First-principles data

With DFT (PBEsol), we obtain for BaZrTe3 in P63/mmc, no. 194 an electronic density of states near the Fermi level (within about 0.2 eV) of 0.395 states/eV per atom.

With PET-OMat-S (machine-learned potential), we obtain for Y2AuAgSb4 in P-4m2, no. 115 a polycrystalline shear modulus in the Voigt-Reuss-Hill approximation of 30.50 GPa, a Young's modulus (Voigt–Reuss–Hill average) of 79.51 GPa, an elastic tensor component C11 of 107.7 GPa, an elastic tensor component C12 of 56.02 GPa, an elastic tensor component C13 of 47.85 GPa and an elastic tensor component C33 of 91.38 GPa.

With PET-OMAD-S (machine-learned potential), we obtain for Si5CGe4 in I-4m2, no. 119 an atomic volume of 19 A^3/atom.

Calculations on Fe6PtGe in P4/mmm, no. 123 with WC yield a magnetic moment per atom of 1.8 Bohr magnetons per atom.